Simulation summary

| formula | space group | case | theory | result |
|---|---|---|---|---|
| Zr<sub>6</sub>PtPd (100) surface | I4/mmm, tetragonal | 11.7 Å slab | PBEsol | work function 3.86 eV |
| Y3Zn2Si4 | C2/m | neutral Zn-on-Si antisite (next to 1 Si and 2 Zn), 27-atom cell, from the pure elements | PBEsol | energy of formation 0.78 eV |
| BaSb2P | C2/m | - | HSE06 | E<sub>form</sub> -0.60 eV/atom |
| InCu<sub>3</sub>Ga<sub>4</sub>O<sub>8</sub> | Pmm2, orthorhombic | Pb<sub>Ga</sub> (site 1 of 2), 1 in every 8 substituted | MACE-MPA-0 (machine-learned potential) | substitutional energy 3.88 eV |